Si–Ge bond cleavage in Si(GeH3)3-GeH3 (a cluster model of SiGe) by NH2O⁻ in aqueous solution (3 extra explicit H2O, [etchant] = 1 M, associative pathway) was studied in LC-ωPBE-D3(BJ)/SMD//B3LYP-D4 (remark: this method missed its lab check; no saddle was found, so a constrained structure stands in for it), where its G_rel(TS2) at 25 °C (Si–Ge bond rupture, isolated reactants = 0) equals 53.9 kJ/mol.

Within HSE06, a Cr atom occupying a La lattice site in hexagonal lanthanum(III) oxide in #164 (spin-polarized, total moment 1 μB at charge state +2 and 2 μB at charge state +1) (remark: the carrier changes its orbital on the way; such barriers missed their lab check, and real ones can be far lower) is found to have an Eb,n (classical, CC diagram, q = +2 before capture) of 1.41 eV and a Marcus barrier height for electron trapping at the defect with charge +2 of 1.38 eV.

Within LAK on r²SCAN geometries, an In atom (bonded to 6 O; to 5 O without the defect; 3.74 Å from the defect) at an O vacancy holding one H (charge +1; as H on metal; the missing O was bonded to 3 Ga; nearest metals Ga at 1.5 Å, Ga at 1.9 Å, Ga at 3.4 Å, Ga at 3.6 Å and Ga at 3.6 Å) in amorphous In-Ga-O with In:Ga = 1:5 (remark: such values missed their lab check, which had only other elements; a learned potential made the glass; includes a lasting rearrangement of the glass) is found to have a C_Q(¹¹⁵In) of 199 MHz.

Within DD-r²SCAN, the N–Ga complex (N_{O}–Ga_{Si}) in α-quartz silicon dioxide (charge-state-specific ground-state geometry) (remark: the supercell may bias an open shell's anisotropy; not checked against measurements) is found to have a slope of defect formation energy vs. (001) biaxial tensile strain, charge state -1, Fermi level at VBM of -63 meV/%, a minimum ∂E_form/∂ε over orientations, uniaxial tension along [100] with lateral relaxation, charge state -1, Fermi level at Ev of -47 meV/% and a maximum strain derivative of the defect formation energy over orientations, uniaxial tension along [100], charge state -1, Fermi level at the VBM of -7 meV/%.

Within r2SCAN, interstitial H paired with W substituting for Ru in hexagonal ruthenium metal in #194 (periodic simulation cell of 96 sites) (remark: not checked against measurements) is found to have a binding energy (most stable structure identified, positive for attraction and negative for repulsion) of 0.022 eV.

An I atom (no bond to the surface; accepting 3 H bonds from N; one of 2 alike) of reacted SiH2I2 (split into SiH2 (on N) and 2 × I (with no bond to the surface)) on NH-terminated TiN(111) (1 ML of NH on the sites of the next N layer) (at a coverage of 1.08/nm²) was studied in r²SCAN on r²SCAN+rVV10 geometries (remark: an idealized termination; other products may be lower; a charge-transfer final state, so the main line may lie higher), where its final-state Bader charge of I, including the core-hole charge equals 0.06 e and its ΔN_Bader of the adsorbate (core-hole state minus ground state, overestimates charge transfer) equals 0.50.

Within transition-state theory on HSE06-D3(BJ)//r²SCAN+rVV10, the reaction O-H* + Sb(NMe2)3 → O-Sb(NMe2)2* + HNMe2 (first ligand exchange) on monoclinic HfO2(-111) ALD starting surface with 2.3 terminal hydroxyls and 2.3 bridging hydroxyls (OH) per nm² (1.31 nm² simulation cell) (remark: r2SCAN+rVV10 missed its lab check on barriers; the barrier may be largely the molecule's release from another site) is found to have a log₁₀ of the first-order rate constant for reaction from the adsorbed state, in s⁻¹, at 100 °C of 8.5, a log₁₀ of the first-order rate constant for reaction from the adsorbed state, in s⁻¹, at 200 °C of 9.4, a log₁₀ of the first-order rate constant for reaction from the adsorbed state, in s⁻¹, at 300 °C of 10.0 and a log₁₀ of the first-order rate constant for reaction from the adsorbed state, in s⁻¹, at 400 °C of 10.4.

Within binary-encounter-Bethe (BEB) theory on G0W0 levels//ωB97X-D3(BJ), gaseous La(CF3)2 (name: bis(trifluoromethyl)lanthanum) (remark: not checked against measurements) is found to have a σ_ion (total, electron impact, 50 eV) of 14.1 Å², a σ_ion (total, electron impact, 70 eV) of 15.8 Å², a σ_ion (total, electron impact, 100 eV) of 16.3 Å², a σ_ion (total, electron impact, 200 eV) of 14.3 Å², a σ_ion (total, electron impact, 500 eV) of 9.12 Å² and a σ_ion (total, electron impact, 1000 eV) of 5.74 Å².

cubic gallium(III) nitride in #216 (under uniaxial tension along [100], all other stress components relaxed) was studied in r2SCAN, where its ε_trans along [010] at ε_axial = +15% equals -4.0 %, its ε_trans along [010] at ε_axial = +17.5% equals -4.4 %, its ε_trans along [010] at ε_axial = +20% equals -4.7 %, its ε_trans along [010] at ε_axial = +22.5% equals -5.0 %, its ε_trans along [010] at ε_axial = +25% equals -5.1 % and its ε_trans along [010] at ε_axial = +27.5% equals -5.3 %.

Within r²SCAN ΔSCF on r²SCAN+rVV10 geometries, a C atom (in CO; bonded to O, and to 3 Co of the surface) of reacted COS (split into CO (on Co) and S (on Co)) on bare Co(0001) (coverage 1.19 per nm²) (remark: its lab check passed, but had no case like this; other products may be lower) is found to have an EB(C 1s) (EF = 0, calibrated to one experimental line) of 285.22 eV.

The C–Cl complex (C_{i}–Cl_{C}) in 4H-carborundum (C(h) site, total magnetization 1 μ_B (q = 0) and 0 μ_B (q = -1)) was studied in DD-r²SCAN (remark: it has rearranged away from the named sites; such values missed their lab check), where its energy released on relaxing charge state 0 from the equilibrium geometry of charge state -1 to its own equals 0.49 eV, its SHR in charge state 0, from the geometry of charge state -1 equals 6.7, its effective vibrational quantum ħΩ at charge 0 along the generalized coordinate Q between charge states 0 and -1 equals 68 meV, its energy released on relaxing charge state -1 from the equilibrium geometry of charge state 0 to its own equals 0.40 eV, its SHR in charge state -1, from the geometry of charge state 0 equals 5.5 and its effective vibrational quantum ħΩ at charge -1 along the generalized coordinate Q between charge states 0 and -1 equals 65 meV.

gaseous CH2FCH2F (name: 1,2-difluoroethane) was studied in G0W0@ωB97X-D3(BJ)//ωB97X-D3(BJ) (remark: not checked against measurements), where its EB of occupied level 9 (numbered from the HOMO, degenerate levels grouped) equals 21.8 eV, its EB of occupied level 10 (numbered from the HOMO, degenerate levels grouped) equals 25.4 eV and its EB of occupied level 11 (numbered from the HOMO, degenerate levels grouped) equals 37.5 eV.

the aqueous cleavage of the Si-N bond of Si(NHSiH3)(OH)2-NHSiH3 (a cluster model of silicon nitride) by the HO2⁻ anion with its O-O bond intact (3 extra explicit H2O, [etchant] = 1 M, associative pathway) was studied in B3LYP-D4/C-PCM (remark: this method missed its lab check; ωB97M-V's Si-N barriers are far below those from measured etch rates), where its G(top) − G(bottom) at 25 °C for the two points that set the ωB97M-V barrier equals 72.2 kJ/mol.

the reaction MoHCp(CO)3* → MoH(cyclo[CCHCHCHCH])(CO)3* + H* on Mo(110) precovered with 9.1 CO per nm² (1.75 nm² cell) was studied in optB88-vdW//rev-vdW-DF2 (remark: the same calculation in rev-vdW-DF2 missed its lab check on clean surfaces' barriers; the barrier may be too high, as the path starts above the reactants' lowest state; a lower path, on which other bonds change too, may exist), where its ETS − EIS, with the adsorbed reactant as initial state equals 2.97 eV.

wurtzite AlN co-doped with Li (8.33% of cation sites) and V (8.33% of cation sites) (fully relaxed, one Al40Li4V4N48 SQS, lowest unconstrained polarization switching pathway found for 48 f.u.) was studied in LDA (remark: not checked against measurements; a structure has almost no gap, so the k-mesh may be too coarse; an electronic state is unsure), where its ΔEsw (switching barrier) equals 65.9 meV per formula unit.

AsH3 adsorbed on bare β-Si3N4(0001) (coverage 0.67 per nm², intact) was studied in r²SCAN+rVV10 (remark: the surface is metastable, as it has a lower form; at best metastable, as a reacted form is lower in r2SCAN+rVV10), where its surface deformation energy equals 0.31 eV, its E(adsorbate in adsorbed geometry) − E(relaxed free adsorbate) equals 0.23 eV, its adsorbate-surface interaction energy relative to the deformed fragments equals -2.10 eV, its E_ads,nl (nonlocal dispersion part of the adsorption energy) equals -0.21 eV, its ΔZPE_ads equals 0.11 eV and its maximum harmonic frequency of the adsorbate equals 2363 cm-1.

Within LC-ωPBE-D3(BJ)/SMD//B3LYP-D4, the oxidative attack of H2O2 on the Si–Ge bond of the Si(GeH3)(OH)2–GeH3 cluster model of SiGe in water (1 further explicit water, etchant at 1 mol/L, an alternative to the lowest path found, one-step oxidation) (remark: this method missed its lab check; ωB97M-V's barriers for Ge and SiGe are far above those from measured etch rates) is found to have a ΔG‡(25 °C, largest rise from reactants or any earlier minimum) of 146.1 kJ/mol.

Within HSE06, O interstitial defect in amorphous InGaZnO4, cooling rate = 3 K/ps (at a site where it rests at charge 0 as a peroxide ion, with O bonded to Zn at 2.08 Å, Ga at 2.20 Å, Zn at 2.21 Å, and O bonded to Ga at 1.93 Å, In at 2.20 Å) (remark: a learned potential made the glass; not checked against measurements, and a related check on crystals missed; a single hole may be bound too weakly; one site in one model; includes a lasting rearrangement of the glass) is found to have a (-/2-) level's depth below the conduction band minimum of 1.39 eV and a (-/2-) level relative to the valence band maximum of 1.10 eV.

Within rev-vdW-DF2, an ordered monolayer of the thiol C6HF5S (R-SH → RS* + H*, R = pentafluorophenyl, H* on a surface anion) on clean rutile TiO2(110) slab (grafting density 3.49 molecules/nm², 2 per simulation cell) (remark: not checked against measurements; sensitive to the slab's thickness; not every molecule is bonded to the surface; protons moved, so the layer isn't quite the equation's product) is found to have a SAM formation energy per molecule vs the unfunctionalized surface and gas-phase precursor (negative if exothermic) of -1.00 eV and a reaction energy per unit area relative to the uncoated surface and gas-phase molecules (negative = favorable) of -3.5 eV/nm².

an isolated Pt adatom on H-terminated Si(100)-(2×1) (one H per dimer atom) was studied in PBEsol (remark: the same calculation in r2SCAN+rVV10 missed its lab check on metal adatoms; the adatom is metastable, as it's lower once it enters or rearranges the surface), where its atomic adsorption energy with respect to the isolated atom (negative means binding) equals -5.610 eV.

diffusion of the pair of substitutional S and a vacancy on Ni sites along the coincidence interface of NiAl(110) with two sheets of graphene (matched at 9:20 surface cells, rotated by 30°, graphene strained by 0.8% and -1.2%) was studied in RPBE+D4 (remark: the same calculation in r2SCAN missed its lab check; an idealized interface), where its migration energy barrier in the [001] direction equals 2.07 eV.

The vacancy–Si complex (V_{N}–Si_{B}) in hexagonal boron nitride (at the measured lattice, charge +1, spin 1/2, about C2 symmetry, nucleus: B with 3 N at 1.44 to 1.47 Å, 2.45 Å from the atom with the most spin, mean of 2 alike) was studied in HSE06 (remark: in a test radical the isotropic part was over 25% off the all-electron value), where its isotropic hyperfine parameter a for ¹¹B equals 6.09 MHz and its b(¹¹B) (A∥ = a + 2b) equals 0.96 MHz.

Within r2SCAN, ordered Li-for-W substitution (1 per 16 W sites) in wolfram in #229 (W15Li cell in Pm-3m, no net charge, uniaxial-stress tension in [100], other stress components zero) is found to have a strain perpendicular to both the pulling direction and [010] at 1% axial extension of -0.3 %, a strain perpendicular to both the pulling direction and [010] at 2.5% axial extension of -0.7 %, a strain perpendicular to both the pulling direction and [010] at 5% axial extension of -1.4 %, a strain perpendicular to both the pulling direction and [010] at 7.5% axial extension of -2.1 %, a strain perpendicular to both the pulling direction and [010] at 10% axial extension of -2.8 % and a strain perpendicular to both the pulling direction and [010] at 12.5% axial extension of -3.7 %.

Within r²SCAN+rVV10, the reaction Si-Si + H2S → Si-SH + H-Si of one molecule with one Si-Si bond in hydrogenated amorphous silicon, with 10% H (modelled as H12Si108) (at one 2.41 Å bond picked as typical, with the attacked Si bonded to 4 Si, and the leaving Si to 4 Si at angles of 90°, 107° and 118° to the bond) (remark: a learned potential made the glass; some cells of the glass have a lower form) is found to have a ΔE_ZPE (free gas + empty glass → pre-reactive complex) of 0.05 eV, a zero-point energy correction to the transition-state energy relative to the free gas and the empty glass of -0.05 eV and a ΔZPE of reaction (vs. free molecule + bare glass) of 0.06 eV.

Within r2SCAN, the pair of substitutional Al on the Si site and off-centre substitutional N on the Ni site in orthorhombic nickel monosilicide in #62 (MnP structure, 96-atom host supercell, relaxed distance 4.27 Å, ideal site distance 4.09 Å, no common host neighbors, N with 3 Si and 1 Ni neighbors) (remark: not checked against measurements; may include binding to the vacancy beside N; the interaction reaches far, so further shells and periodic images may matter) is found to have an E_bind (> 0 attractive, < 0 repulsive) of 0.085 eV.

Within HSE06, O-deficient site (V_O) with added H close to the a-HfO2/a-SiO2 interface (5.5 Å from interface 1 on the amorphous SiO2 side) (remark: one site in one model; a metastable level; this method missed its lab check) is found to have a (+1/0) charge transition level above the a-HfO2 VBM of 4.42 eV.

The reaction Si-C + HCl → Si-Cl + H-C of one molecule with one Si-C bond in amorphous SiOCN with 11% H (modelled as Si40O40N18C10H14) (at one 1.98 Å bond picked for a low transition state, with the attacked Si bonded to 3 O and 1 C, and the leaving C to 2 H and 2 Si at angles of 101°, 102° and 140° to the bond) was studied in PBE0-D3(BJ) on r²SCAN+rVV10 geometries (remark: not checked against measurements; the glass is a bond-switching model; includes a lasting rearrangement of the glass), where its energy of the molecular precursor state relative to the gas-phase molecule plus the empty glass equals 0.12 eV.

polar orthorhombic (Pca21) Hf0.5Zr0.5O2 with Y on 12.5% of the cation sites and F on 6.25% of the anion sites (stress-free, one quasi-random Hf14Zr14Y4O60F4 cell, uniform polarization reversal with the polar and spacer layers swapping roles) was studied in r2SCAN (remark: the same calculation in r2SCAN+rVV10 missed its lab check; real films switch at far lower fields), where its homogeneous-switching coercive field from the path's steepest slope, forward equals 11.5 MV/cm and its intrinsic coercive field for backward switching, from the steepest slope of the energy path equals 3.8 MV/cm.

Within r2SCAN, a Ga atom (bonded to 4 O; 3.96 Å from the defect) at an O vacancy with one H 2.4 Å away (charge -1; as H on metal; the missing O was bonded to 2 In, 1 Ga and 1 Zn; the metals nearest to the vacant site are In at 1.7 Å, Ga at 1.9 Å, Zn at 2.3 Å, In at 2.6 Å and Zn at 3.4 Å) in amorphous In-Ga-Zn-O (In:Ga:Zn = 1:3:6) (remark: not checked against measurements; a learned potential made the glass; it may ionize in a larger cell; metals trap two of the electrons, and in HSE06 such forms are almost never as stable as charge +1; without the cell's charged background, about 0.2 eV higher per unit of positive charge; with the core hole its sign may differ) is found to have an initial-state Ga 1s core-level shift (CLS) from the mean Ga binding energy in the defect-free film of 0.08 eV and an initial-state Ga 1s core-level binding energy shift relative to the same atom in the defect-free structure of -0.03 eV.

Within DD-r²SCAN, the In–Ga complex (In_{Sn}–Ga_{Sn}) in rutile stannic oxide (charge-state-specific ground-state geometry) (remark: the supercell may bias an open shell's anisotropy; not checked against measurements) is found to have a lowest eigenvalue of the elastic dipole tensor in charge state -1, with the Fermi level at the VBM (positive for lattice expansion) of -1.6 eV, a P2 (principal elastic dipole components ordered P1 ≤ P2 ≤ P3, positive = expansive), q = -1, EF = E_VBM of -0.3 eV and a highest elastic dipole principal value for the defect with charge -1, Fermi level at the top of the valence band (expansion positive) of 5.8 eV.

Within HSE06, the Mg–Cd complex (Mg_{Ga}–Cd_{Ga}) in gallium(III) phosphide (charge -1, spin 1/2, about Cs symmetry, nucleus: P with 4 Ga at 2.35 to 2.37 Å, 3.75 Å from the atom with the most spin, mean of 2 alike) (remark: the isotropic part lacks core polarization) is found to have a smallest-magnitude principal value of the ³¹P hyperfine tensor of 0.22 MHz, a ³¹P hyperfine parameter Ayy (principal value of intermediate magnitude) of 0.36 MHz and a largest-magnitude principal value of the ³¹P hyperfine tensor of 28.4 MHz.

Within RPBE//rev-vdW-DF2, the reaction Al(CH3CH(CH2)CH3)2* + CuCl* → Al(CH3CH(CH2)CH3)2Cl* + Cu* on Al/Cu-terminated η2-CuAl(001) (axes b < c < a) is found to have an activation barrier with respect to the separately adsorbed reactants of 0.34 eV.